DFT results

β-NaAlO2, for T = 300 K / DFT-r2SCAN / phonon thermal conductivity along the a axis: 7.4 W m-1 K-1 / lattice contribution to the b-axis thermal conductivity: 11 W m-1 K-1 / lattice thermal conductivity along the c axis: 8.6 W m-1 K-1
SrV2O6 (space group Pnma, no. 62), for T = 300 K / DFT-r2SCAN / phonon thermal conductivity: 3.5 W m-1 K-1 / lattice contribution to thermal conductivity in the isotopically pure limit: 3.5 W m-1 K-1 / κL at 100 nm grain size: 2.9 W m-1 K-1 / phonon thermal diffusivity Dph: 1.4 mm²/s / CV: 2.45 MJ/(m³ K) / anharmonic phonon linewidth as a percentage of phonon frequency (weighted by heat capacity): 2.3
Ca2ZnAsN (space group P2_1/m, no. 11), for T = 300 K / DFT-r2SCAN / phonon thermal conductivity along the a axis: 4.0 W m-1 K-1 / lattice contribution to the b-axis thermal conductivity: 5.3 W m-1 K-1 / lattice thermal conductivity along the c axis: 2.9 W m-1 K-1
Sr3Ga2N4 (space group C2/c, no. 15), for T = 300 K / DFT-r2SCAN / phonon thermal conductivity: 4.1 W m-1 K-1 / lattice contribution to thermal conductivity in the isotopically pure limit: 4.1 W m-1 K-1 / κL at 100 nm grain size: 2.7 W m-1 K-1 / phonon thermal diffusivity Dph: 1.9 mm²/s / CV: 2.21 MJ/(m³ K) / anharmonic phonon linewidth as a percentage of phonon frequency (weighted by heat capacity): 2.0